The band of the rock of CH3 bonded to N (mixed with the rock of CH3 bonded to C; the higher in wavenumber of 2 such; 3 modes per cell) at the reacting site after the step N-H* + Hf(NEtMe)4 → N-Hf(NEtMe)3* + HNEtMe on β-Si3N4(0001) with 6.0 NH2/nm² and 6.0 NH/nm² (in-plane cell area of 1.5 nm²) was studied in DFT (PBEsol) (remark: not checked against measurements; the product may have lower forms), where its IR intensity per cell with the field normal to the surface equals 4.9 km/mol.

The band of the symmetric Ge-H stretch of GeH3 bonded to Ge (one mode per cell) at the reacting site after the step GeH4(g) → GeH3* + H* (at neighbouring atoms of two dimers in one row (bare Ge and bare Ge)) on clean 2×1-reconstructed Si(001) surface (in-plane cell area of 2.4 nm²) was studied in DFT (PBEsol) (remark: not checked against measurements; the product may have lower forms; rough, from few k-points), where its absolute IR intensity A per cell (E ∥ surface, both directions summed) equals 34 km/mol.